According to r²SCAN, La3Cu2Li4 in C2/m has an average distance from the Li site to its 3 nearest neighbors of 2.855 Å.